Simulation summary

Within rVV10, carbon disulfide (Cmce) (pressure: 4 GPa) is found to have a K_0 of 30 GPa.
NaRuS2 (P-3m1) was studied in WC (remark: doubtful: it includes the strain energy of another functional's geometry), where its ΔH_f equals -0.65 eV/atom.
Nb2SeS (Cm) (+2% isotropic strain within the (001) plane) was studied in PET-MAD-S 1.6 (machine-learned potential), where its E(ε) − E(0) equals 9.008 meV atom⁻¹ and its avg. in-plane stress (+ = tension) equals 4.258 GPa.
Cd5ZnSTe5 (P3m1) was studied in PET-OMat-S+D3(BJ) (machine-learned potential) (remark: without LO-TO splitting), where its highest-frequency Γ mode without LO–TO splitting equals 270 cm-1.